Q: What does r2SCAN+U give for Co2La2O7 [I-4]?
A: The energy above the hull (EAH) is 188 meV atom⁻¹ and the ρ is 6.00 g cm⁻³.